Simulation summary

* Ta6W5Rh [Immm, no. 71]: r²SCAN E_form -0.19 eV per atom
* CsKVS3 [C2/m, no. 12]: r2SCAN+rVV10 E_form -1.41 eV per atom
* FeCoSi [P63/mmc, no. 194]: r²SCAN E_form -0.25 eV per atom
* AgAlSiSe4 [I-4]: r2SCAN+rVV10 E_form -0.62 eV per atom
* Mn2NbV3(PO4)6 [P1, no. 1]: r2SCAN+U E_form -2.57 eV per atom
* La4MgIn [C2/m, no. 12]: r²SCAN E_form -0.26 eV per atom
* RhSnS3 [P21/m]: r2SCAN+rVV10 E_form -0.50 eV per atom
* Zr2CoSi [Amm2]: r²SCAN E_form -0.62 eV per atom
* ScMg2Pd5 [I4/mmm]: r²SCAN E_form -0.76 eV per atom
* TaMo7 [Immm, no. 71]: r²SCAN E_form -0.07 eV per atom
* SrCa7Mn7TiO22 [Cm]: r2SCAN+U E_form -2.64 eV per atom
* Ba2Pt5Au12 [R-3m, no. 166]: r²SCAN E_form -0.30 eV per atom
* Sc2Au2Bi [P4/mbm, no. 127]: r²SCAN E_form -0.71 eV per atom
* YCoSb [Pnma, no. 62]: r²SCAN E_form -0.70 eV per atom
* Sr19Cu19O41 [Cmmm, no. 65]: r²SCAN E_form -1.88 eV per atom
* C5H5N5 [P21/c, no. 14]: r2SCAN+rVV10 E_form 0.15 eV per atom
* Sc4Zn2Al5 [P2/m]: r²SCAN E_form -0.41 eV per atom
* Ca3MgZn8 [R3m, no. 160]: r²SCAN E_form -0.25 eV per atom
* Rb2Ac2NpS6 [C2/m, no. 12]: r2SCAN+rVV10 E_form -2.06 eV per atom
* Mg2CuZn [Cmcm, no. 63]: r²SCAN E_form -0.09 eV per atom
* K3Cr3TiO8 [R-3m, no. 166]: r2SCAN+U E_form -2.42 eV per atom
* Sr3Au4As2 [C2/m, no. 12]: r2SCAN+rVV10 E_form -0.93 eV per atom
* Cr4Ir5Zn [P4/mmm, no. 123]: r²SCAN E_form -0.24 eV per atom
* Sn3Bi3Sb [P-1, no. 2]: r2SCAN+rVV10 E_form 0.06 eV per atom
* NaAc2USe6 [R3, no. 146]: r2SCAN+rVV10 E_form -1.82 eV per atom
* ZrNbNiP [P21/m]: r²SCAN E_form -0.92 eV per atom
* Ca3SbN [P63/mmc, no. 194]: r²SCAN E_form -1.23 eV per atom
* Sr2Au4In3 [Cmce]: r²SCAN E_form -0.61 eV per atom
* Ca4PdGa [C2/c, no. 15]: r²SCAN E_form -0.43 eV per atom
* Li2Mg2NiRhIn2 [P-4m2, no. 115]: r²SCAN E_form -0.38 eV per atom
* HfNb2Si [Cmcm]: r²SCAN E_form -0.50 eV per atom
* LiLaHf2N4 [Cmcm, no. 63]: r²SCAN E_form -1.74 eV per atom